DFT results

Formula  Space group  System  Functional  Remark  Surface energy [J/m²]
Ba2VO4  I4/mmm  (001) surface, 6.6 Å film  DFT-r2SCAN  -  0.37
NpAsTe  P4/nmm  (100) surface, 8.1 Å film  MACE-MPA-0 (machine-learned potential)  -  0.81
AuCsS  No. 63  (010)-oriented surface, 8.4 Å film  PET-OMAD-S (machine-learned potential)  -  0.20
bismuth oxide  No. 60  (010)-oriented surface, 10.4 Å film  r2SCAN+D4  doubtful: it includes the strain energy of another functional's geometry  0.38
AlCCo₂Y  No. 63  (100)-oriented surface, 3.8 Å film  r2SCAN+rVV10  -  2.23
NbTi2C3  P-3m1  (10-10) surface, 13.3 Å film  DFT (LDA)  doubtful: it includes the strain energy of another functional's geometry  4.20
As₂Ca₆Ni  No. 189  (101̄0)-oriented surface, 13.6 Å film  HISS  doubtful: it includes the strain energy of another functional's geometry  0.39
SrAuIn  Pnma  (010) surface, 9.5 Å film  DFT-r2SCAN  -  0.77
In4S3Se3  C2  (100) surface, 19.6 Å film  DFT-PBEsol  -  0.36
Cu2RhSe4  P2/m  (001) surface, 17.1 Å film  DFT-r2SCAN  -  0.50
MoNTi  No. 109  (110)-oriented surface, 7.4 Å film  DFT-PBEsol  -  2.98
NdScO3  Pnma  (001) surface, 11.1 Å film  DFT-PBEsol  -  1.25